Calculated properties

formula  space group  system  theory  remark  result
surface reaction SiH₃Cl* → SiH₂Cl* + H* on NiSi (111), Ni/Si-terminated, carrying 1.9 Cp per nm² beforehand  -  1.54 nm² cell  rev-vdW-DF2  this method missed its lab check on clean surfaces' barriers; an adsorbed state may be short-lived; the surface itself rearranges  forward activation barrier from the adsorbed reactant 0.26 eV
amorphous phase of InGaZnO₄ (270 K/ps quench)  -  O atom (neighbours Ga at 1.82 Å (which has 4 O), Ga at 1.86 Å (4 O), Zn at 1.98 Å (5 O); 3.28 Å from the defect) at an O vacancy (charge 0; the missing O was bonded to 2 In and 2 Zn; nearest metals In at 1.4 Å, Zn at 2.0 Å, Zn at 2.0 Å, Zn at 3.3 Å and Ga at 3.3 Å)  r²SCAN with half a core hole  such values missed their lab check; a learned potential made the glass; the structure isn't a minimum in HSE06; includes a lasting rearrangement of the glass  ΔE_onset (O K-edge XAS, relative to the same atom without the defect) 0.84 eV; defect-induced shift of the same atom's O K-edge absorption centroid 0.32 eV
hydroxylated monoclinic HfO₂(1̄11) surface (2.3 terminal OH/nm², 2.3 bridging OH/nm²)  -  Cl atom (in Cl2OV; bonded to V, and to Hf of the surface) of the adsorbed product of the step O-H* + VOCl3 → O-VOCl2* + HCl, coverage 0.76 per nm²  HSE06 ΔSCF on r²SCAN+rVV10 geometries  its lab check passed, but had no case like this; the product may have lower forms  Cl 2p3/2 BE (vs. E_vac of the adsorbate-free surface, one-point calibration to experiment) 203.88 eV
wurtzite aluminum nitride  -  As replacing Al (As_Al), net spin 0 μB at charge +2 and 1 μB at charge +1  r2SCAN meta-GGA  one charge is never the lowest (negative U); such values missed their lab check  luminescence band width at 0 K for capture of a hole by the defect with charge +1 0.71 eV
interstitial Si atom in the vicinity of the SiO₂/Si₃N₄ interface  -  2.3 Å into the amorphous Si3N4 from interface 1, bonded to 2 N at charge +2, bonded to 1 N + 3 Si at charge -2, Fermi level at the VBM of amorphous Si3N4, against Si  HSE06 hybrid DFT  one site in one model; its rebonding leaves an atom further out short of a bond; not checked against measurements  formation energy (q = +1) 0.04 eV
hydroxylated rutile SnO2(110), with 4.7 terminal OH and 4.7 bridging OH per nm²  -  O atom (in C2H3O2; bonded to C; accepting an H bond from O) of the adsorbed product of the step OH* + AcOH → OAc* + H2O, coverage 0.78 per nm²  HSE06 ΔSCF on r²SCAN+rVV10 geometries  not checked against measurements; the product may have lower forms  chemical shift ΔEb of the oxygen 1s binding energy relative to oxygen bonded to carbon in AcOH vapour -1.16 eV
4H-silicon carbide  -  Ge–F complex (Ge_Si–Fᵢ), 4H polytype, charge -1, on the Si site with 4 C at 1.88 to 1.89 Å  r2SCAN meta-GGA  -  ⟨q_Bader⟩ over 2 C atoms at 1.7 Å from the defect centre -2.40 e; ⟨q_Bader⟩ over 2 Si atoms at 2.2 Å from the defect centre 2.79 e; QTAIM charge of a single C atom 2.5 Å away from the defect centre -2.73 e; ⟨q_Bader⟩ over 2 Si atoms at 2.6 Å from the defect centre 2.75 e; QTAIM charge of a single C atom 2.7 Å away from the defect centre -2.47 e; QTAIM charge of a single C atom 2.8 Å away from the defect centre -2.70 e
α-cristobalite SiO₂ (101) with silanol number αOH = 4.9 nm⁻² (single silanols)  -  C atom (in C5H5MgO3; bonded to H and 2 C; C-C 1.34 to 1.47 Å) of the adsorbed product of the step O-Mg(C5H5)* + O3 → O-Mg(C5H5O3)* (earlier: MgCp2 binds at O-H and loses Cp as CpH), coverage 0.61 per nm²  r²SCAN ΔSCF on r²SCAN+rVV10 geometries  not checked against measurements; the product may have lower forms  C 1s core-level shift with respect to C bound to H, 2 C and Mg in gas-phase magnesocene -0.54 eV; initial-state contribution to the C 1s core-level shift relative to C bonded to H, 2 C and Mg in gaseous MgCp2 -0.07 eV; final-state (screening) contribution to the C 1s binding-energy shift relative to C bonded to H, 2 C and Mg in gaseous MgCp2 -0.47 eV
Be-Hf codoped zincblende AlN with 8.33% and 8.33% of the cations replaced, respectively  -  stress-free, one quasi-random Al40Be4Hf4N48 cell  r2SCAN meta-GGA  not checked against measurements  energy relative to the wurtzite phase 43.9 meV per formula unit
amorphous Ga2O3  -  one Ne atom, at one cell's lowest site, centred 2.41 Å from the nearest atom of the undisturbed glass, closest contact Ne to O 2.54 Å  r²SCAN on r²SCAN+rVV10 geometries  not checked against measurements; a learned potential made the glass  insertion energy (from the gas phase, negative when bound) 0.26 eV
ruthenium (Ru)  P6₃/mmc, hexagonal  interstitial B paired with Cu substituting for Ru, 96-site supercell  RPBE on rescaled r²SCAN geometries  not checked against measurements  binding energy Eb in the most energetically favorable arrangement identified (positive values indicate attraction) 0.177 eV
Zn4SeS3  P-43m  Ge on Se's site, an ordered alloy  DD-RSH-CAM  -  FWHM at 300 K of the luminescence from electron capture by a centre of charge +1 0.44 eV
homogeneous gas-phase protolytic reaction between WH₃Cl₃ and H₂ producing WH₄Cl₂ and HCl  -  -  transition-state theory with Eckart tunneling on r²SCAN-D4//ωB97X-D3(BJ)  the same calculation in ωB97M-V missed its lab check on rates; a lower saddle may exist  log10 of the high-pressure-limit rate constant (cm³ molecule⁻¹ s⁻¹) at 100 °C -28.4; log10 of the high-pressure-limit rate constant (cm³ molecule⁻¹ s⁻¹) at 200 °C -24.9; log10 of the high-pressure-limit rate constant (cm³ molecule⁻¹ s⁻¹) at 300 °C -22.5; log10 of the high-pressure-limit rate constant (cm³ molecule⁻¹ s⁻¹) at 400 °C -20.9
alpha-gallium nitride  -  As–Be complex (As_N–Be_Ga), in its lowest form at each charge  HSE06 hybrid DFT  not checked against measurements  lowest eigenvalue of the elastic dipole tensor in charge state 0 (positive for lattice expansion) 9.1 eV; intermediate eigenvalue of the elastic dipole tensor in charge state 0 (positive for lattice expansion) 10.7 eV; P1 in the 0 charge state (elastic dipole principal values ordered P1 ≥ P2 ≥ P3, positive for dilatation of the crystal) 12.1 eV
non-crystalline In–Ga–Zn oxide with [In]:[Ga]:[Zn] = 1:2:1  -  O atom (of those within 4 Å) whose 1s level changes most at an O vacancy (charge 0)  LAK ΔSCF on r²SCAN geometries  not checked against measurements; a learned potential made the glass; some sites include a lasting rearrangement of the glass  relative O 1s binding energy (O mean in the defect-free film set to zero), mean across the 4 sites with 1 In + 2 Ga coordination 0.16 eV; O 1s ⟨ΔEb⟩ over the 9 sites with bonds to 1 In, 1 Ga and 1 Zn (zero at the mean O binding energy of the film without defects) -0.32 eV; O 1s ⟨ΔEb⟩ over the 3 sites with bonds to 1 In, 1 Ga and 2 Zn (zero at the mean O binding energy of the film without defects) -0.18 eV
hydroxylated α-Al₂O₃(0001), with 15.3 bridging OH per nm²  -  reaction O-AlMe(OiPr)* + O → O-Al(OiPr)(CH2)* + OH (hydrogen abstraction by a radical; following O-H* + AlMe2(OiPr) → O-AlMe(OiPr)* + CH4; the grafted Al is bonded to one O and one OH of the surface), 1.37 nm² cell  r²SCAN+rVV10  -  change in zero-point energy from isolated reactants to isolated products -0.12 eV